With DFT-PBE, we obtain for SnPb4SeTe4 (11-20) (R3m, No. 160) (film thickness 6.9 Å) a surface energy of 0.3 J/m2.